{"compound": "ZnSnPAs", "space_group": "Pmm2", "system": "+1% [010] uniaxial strain", "method": "PET-OMat-S (machine-learned potential)", "average volume per atom [Å³ per atom]": 25}
{"compound": "ordered Hf₀.₃₇₅Zr₀.₆₂₅N", "space_group": "P-6m2", "system": "-1.5% [0001] uniaxial strain", "method": "PET-OMAD-S (machine-learned potential)", "average volume per atom [Å³ per atom]": 11}